According to transition-state theory on ωB97M-V//r2SCAN+rVV10, MoO2Cl2 adsorbed on a full inhibitor layer of trimethoxy(propyl)silane (bound by Si(nPr)(OMe)3 + H* → SiC5H13O2* + CH4O; 0.7 per nm²) on SiOCH model surface of methylated a-SiO2 (2.8 Si-CH3/nm², 1.4 OH/nm²) (at a gas pressure of 10 Pa, in a 1.45 nm² simulation cell) (remark: not checked against measurements; one patch of a glass that a learned potential made; the slab may have a lower form; with estimated vibrations) has a log₁₀ of the equilibrium fractional surface coverage of the undissociated molecule at 400 °C, reactions excluded of -9.9. According to transition-state theory on optB88-vdW//r2SCAN+rVV10, TiCl4 adsorbed on a full inhibitor layer of acetic acid (bound by AcOH + NH2* → C2H3O2* + NH3; 4.3 per nm²), less one molecule per cell, on amorphous Si3N4 surface with 4.3 NH2 nm⁻² and 4.3 NH nm⁻² (at a gas pressure of 10 Pa, in a 1.16 nm² simulation cell) (remark: not checked against measurements; one patch of a glass that a learned potential made; the slab has a lower form; with estimated vibrations) has a log₁₀ of the equilibrium fractional surface coverage of the undissociated molecule at 250 °C, reactions excluded of -0.1.